First-principles data

Calculations on rhombohedral C5P4 [R3c, no. 161] (P = 1.5 GPa) with HSE06+D3(BJ) yield a calculated smallest direct gap of 2.974 eV.